Computed values

At the DFT-r2SCAN level, the P63mc phase of ZnO incorporating 1.2×10²¹ Sr atoms per cm³ in place of 2.78% of its Zn atoms (neutral impurities periodically arranged on sites of 3m symmetry, cell dimensions from r2SCAN for the undoped crystal) (remark: not checked against measurements) shows an average Sr nearest-neighbor distance of 2.308 Å, a smallest interatomic separation between Sr and its nearest neighbors (NN) of 2.297 Å, a max. Sr NN distance of 2.342 Å, a displacement Δr of Sr relative to the host lattice site of 0.01 Å and a mean radius R<sub>1</sub> of the replaced atom's first coordination shell in the dopant-free host of 1.973 Å.